Computed values

tetragonal lithium gadolinium fluoride in I41/a, no. 88 (at the r²SCAN equilibrium geometry) was studied in r2SCAN with independent particles and r2SCAN's gap, at 589 nm, where its refractive index equals 1.57 and its optical anisotropy Δn equals 0.0187.